Formula & System & Functional & Remark & Pairing energy ($\mathrm{Zn_{Al}}$[0] + $\mathrm{Vac_{Al}}$[1+] -> ($\mathrm{Zn_{Al}}$-$\mathrm{Vac_{Al}}$)[1+], positive means attraction) [eV] \\
\hline
alpha-Al$_{2}$O$_{3}$ & $\mathrm{Zn_{Al}}$-$\mathrm{Vac_{Al}}$ complex & r2SCAN meta-GGA & Zn_Al–v_Al(+1) can rearrange into a lower defect; Zn_Al–v_Al can rearrange into a lower defect; the host may rearrange around v_Al(+1); v_Al can rearrange into a lower defect & 0.35 \\